Simulation summary

PET-OMat-S+D3(BJ) (machine-learned potential) predicts that monoclinic Ga3BAs3Sb (space group Cm) has a lowest optical phonon at the zone centre (negative if imaginary) of 38.61 cm⁻¹.